Computed values

orthorhombic NdOF [Pnma, no. 62] | DFT-HSE06 (remark: 4f levels left out) | calculated minimum direct band gap: 6.66 eV | calculated band gap with SOC: 6.50 eV
trigonal YTiSbO₆ [P312, no. 149] | DFT-r2SCAN | static relative permittivity: 20.0